| formula | space group | system | theory | net spin magnetic moment per cell [μB] |
|---|---|---|---|---|
| Hf2WTiO8 | C2 | neutral Hf vacancy, 36-atom cell | r2SCAN | 0.006 |